crystal; symmetry; system; functional; remark; formation energy from the elements [eV per atom]
Sc2PtAl4Si2; I4/mmm; -; LDA; doubtful: it includes the strain energy of another functional's geometry; -0.7
C₃H₅Cl₅NNb; No. 33; -; r2SCAN+D3(BJ); -; -0.7
Ni3GeS4; Pmm2; -; r²SCAN; -; -0.4
ZrRuSb; No. 157; -; r²SCAN; -; -0.6
Pd₂PtC₂; No. 5; -; PET-OMat-S (machine-learned potential); -; 0.7
LaAg₂AlPb; No. 107; I4mm configuration, 50% heteroatomic pairs; PBEsol; -; -0.3
Y₃LuSc₂O₉; No. 156; -; WC; doubtful: it includes the strain energy of another functional's geometry; -3.6
Cu₃ZnTe₄; No. 215; -; SevenNet-l3i5 (machine-learned potential); -; -0.1
Ti₂Ag₃; No. 63; -; LDA; doubtful: it includes the strain energy of another functional's geometry; 0.1
PdNi3Sn3; Cm; -; HSE06; doubtful: it includes the strain energy of another functional's geometry; -0.2
Ru₃PtAl₄; No. 166; -; PBEsol; -; -0.8
Sr₃Nb₂O₈; No. 166; -; PBEsol; -; -3.0